Simulation summary

| formula | case | method | remark | result |
|---|---|---|---|---|
| cubic BN (F-43m) doped with Mg on 6.25% of the B sites (5.3×10²¹ cm⁻³) | neutral dopants on a regular lattice, r2SCAN cell of the dopant-free crystal, SOC off | HSE06 on r2SCAN geometries | not checked against measurements | dopant scattering potential for holes (rms matrix element times cell volume, between states 1.23 Å⁻¹ apart and 0.47 eV from the band edge) 71 eV Å³ |
| ZnTe (F-43m) with Na on 1.56% of the Zn sites (2.8×10²⁰ cm⁻³) | periodic array of neutral dopants, at the undoped r2SCAN+rVV10 lattice, no spin-orbit coupling | r²SCAN | not checked against measurements | dopant scattering potential for holes (rms matrix element times cell volume, between states 0.45 Å⁻¹ apart and 0.14 eV from the band edge) 25 eV Å³ |